* Au8Ag3In2 (space group Cmmm), (110) surface, 21.0 Å film: HSE06 calculated band gap 0.0 eV
* ZrPtNi2Pd2 (space group No. 44): HSE06 calculated band gap 0.0 eV
* Y4PdCu2Zn, (11-20)-oriented film, roughly 7 Å in thickness, a {110} face of the cubic parent, outermost copper substituted with silver: HSE06 calculated band gap 0.0 eV
* (010) Ga3PAs2 surface (space group No. 36), t_film = 10.2 Å: HSE12 calculated band gap 2.0 eV
* SrMg6Zn4 (space group No. 187): HSE06 calculated band gap 0.0 eV
* CdZn5Se4S2 (space group No. 157): SOGGA11-X calculated band gap 4.1 eV
* (100) Hf3NbCN2 surface (space group No. 44), t_film = 11.1 Å: r²SCAN calculated band gap 0.0 eV
* (11-20) Co3Al4 surface (space group No. 160), t_film = 6.8 Å: HISS calculated band gap 0.0 eV
* (100) Na2Fe2OSe2 surface (space group No. 139), t_film = 4.0 Å: HSE12s (remark: doubtful) calculated band gap 1.8 eV
* (100) SrRuIrGa2 surface (space group No. 119), t_film = 6.4 Å: HSE06 calculated band gap 0.0 eV
* PtNiAl2 (space group Fm-3m), (110) surface, 10.5 Å film: vdW-DF-cx calculated band gap 0.0 eV
* (100) MgCd2S3 surface (space group No. 36), t_film = 6.1 Å: r²SCAN calculated band gap 2.9 eV
* (010) LaNi2Al5 surface (space group No. 71), t_film = 14.0 Å: SG4 calculated band gap 0.0 eV
* (10-10) Cr3Fe3GeAs2 surface (space group No. 189), t_film = 20.4 Å: HISS calculated band gap 0.0 eV
* (010) ScCoTiSi2 surface (space group No. 12), t_film = 3.9 Å: PBEsol calculated band gap 0.0 eV
* Ti2PtSi2 (space group P4/mbm), (100) surface, 12.4 Å film: HSE06 calculated band gap 0.0 eV